Calculated properties

Compound  Symmetry  Case  Theory  Remark  Result
H⁺ release from aqueous [NiF(H2O)5]⁺ to form dissolved [NiF(OH)(H2O)4]  -  -  LC-ωPBE-D3(BJ)/SMD//B3LYP-D4 with no outer waters and a literature proton hydration energy  the same calculation in ωB97M-V/SMD missed its lab check; the method's mean absolute error on like measurements is 4.1 log units  pKa at 25 °C 13.7
surface dissociation step AlH2F* + * → AlH2* + F* on Al/Ir-terminated IrAl(110)  -  -  optB88-vdW//rev-vdW-DF2  the same calculation in rev-vdW-DF2 missed its lab check; the saddle has no imaginary mode on a rigid slab  energy of the transition state relative to the gas-phase reactant -1.91 eV
TiN  Fm-3m  close-packed step with a square microfacet (A-step) on the N termination of the (111) surface, 1 ML step without reconstruction, from vicinal (335) (w_terrace = 9.5 Å), 2nd most stable step-edge termination at mid-range μ in PBEsol, CN_min = 3 (Ti), ΔN_N = −1.3 per period referenced to bulk and terraces  RPBE on rescaled PBEsol geometries  such dipoles came out smaller than the few measured ones  step dipole moment per period (positive if it lowers the work function) 1.990 D
wurtzite GaN  -  Ga_N defect, charge 0, spin 1, about C3v symmetry, nucleus: Ga with 3 N at 1.96 to 1.97 Å and 1 Ga at 2.22 Å, 2.22 Å from the atom with the most spin  PBEsol on HSE06 geometries  the isotropic part lacks core polarization  isotropic ⁶⁹Ga hyperfine coupling a -61.1 MHz; axial ⁶⁹Ga hyperfine coupling b (A∥ = a + 2b) -0.42 MHz
dried amorphous SiO2 surface exposing strained Si sites (free OH density 1.4 nm⁻²)  -  reaction BCl3 → BCl2* + Cl*, slab cell with a surface area of 1.45 nm²  r²SCAN+rVV10  one patch of a glass that a learned potential made; the slab has a lower form  Cl-Si distance at the transition state (a bond that the reaction forms) 3.22 Å; B-O distance at the transition state (a bond that the reaction forms) 2.10 Å; Si-O distance at the transition state (a bond that the reaction breaks) 1.72 Å; lower bound on the transition state's imaginary frequency 170 cm-1
gaseous benzenethiol (PhSH)  -  C atom (bonded to H and 2 C; C-C 1.39 Å; the higher in binding energy of 2 such; one of 2 alike), isolated molecule  r²SCAN+rVV10  -  bond length C-H 1.08 Å
amorphous form of In2O3  -  In atom (bonded to 5 O; 3.79 Å from the defect) at interstitial H (charge -1; as a hydroxyl; nearest metals In at 2.6 Å, In at 2.7 Å, In at 3.0 Å, In at 3.1 Å and In at 3.2 Å)  LAK on r²SCAN geometries  such values missed their lab check, which had only other elements; a learned potential made the glass; it may ionize in a larger cell; metals trap two of the electrons, and in HSE06 such forms are almost never as stable as charge +1; includes a lasting rearrangement of the glass  quadrupole coupling C_Q of ¹¹⁵In 199 MHz
amorphous InGaZnO4  -  O vacancy (charge +1; the missing O was bonded to 2 In, 1 Ga and 1 Zn; nearest metals Ga at 1.7 Å, In at 2.4 Å, Zn at 2.6 Å, In at 2.8 Å and Zn at 3.2 Å)  HSE06 hybrid DFT  not checked against measurements; a learned potential made the glass  energy relative to the mean of the two neighbouring charge states (positive if this form is never stable) 0.49 eV
aqueous half-reaction [Cu(C7H5O2)(H2O)5]⁺ + e⁻ ⇌ [Cu(C7H5O2)(H2O)2] + 3 H2O  -  ligand, in any protonation state: benzoate  PBE0-D3(BJ)/SMD//B3LYP-D4 with no outer waters and a literature proton hydration energy  the same calculation in ωB97M-V/SMD missed its lab check; the method's mean absolute error on like measurements is 0.38 V  standard reduction potential vs SHE 0.39 V
gas-phase dissociative ionization e⁻ + SiMe3(OtBu) → SiMe3⁺ + OtBu + 2 e⁻  -  -  ωB97M-V//ωB97X-D3(BJ)  not checked against measurements  thermochemical threshold energy at 0 K 11.18 eV
the gas-phase reaction CoCp(CO)2 + Si(NH2)4 → Co(NHSi(NH2)3)(CO)2 + CpH  -  second reactant: a molecular model of an amino group; surface modeled: silicon nitride  transition-state theory with Eckart tunneling on PW6B95-D3(BJ)//ωB97X-D3(BJ)  not checked against measurements; another of the model's groups binds in the highest saddle, which may lie too low; needs a change of spin, so may be far slower  log10 of the rate constant in cm³ molecule⁻¹ s⁻¹ (100 °C, triplet path, high-pressure limit) -32.4; log10 of the rate constant in cm³ molecule⁻¹ s⁻¹ (200 °C, triplet path, high-pressure limit) -28.5; log10 of the rate constant in cm³ molecule⁻¹ s⁻¹ (300 °C, triplet path, high-pressure limit) -26.0; log10 of the rate constant in cm³ molecule⁻¹ s⁻¹ (400 °C, triplet path, high-pressure limit) -24.2
Ir(acac)(CO)2 adsorbed on Ir(111) precovered with 5.0 O per nm²  -  1.61 nm² cell, acac: acetylacetonate  r²SCAN+rVV10//rev-vdW-DF2  the same calculation in rev-vdW-DF2 missed its lab check on clean surfaces  adsorption energy (negative if bound) -3.12 eV; change in adsorption energy from the clean surface (positive if weaker) 0.45 eV